DFT results

Crystal & Case & Method & Remark & Mean size of the quadrupole coupling C_Q of ¹⁷O (over all) [MHz] & Mean size of the quadrupole coupling C_Q of ¹⁷O (over the 42 bonded to 3 metals) [MHz] & Mean size of the quadrupole coupling C_Q of ¹⁷O (over the 54 bonded to 4 metals) [MHz] \\
\hline
amorphous InGaZnO4 & 96 O atoms, defect-free, quenched sample 7 & r2SCAN & such values missed their lab check; a learned potential made the glass & 3.52 & 4.64 & 2.65 \\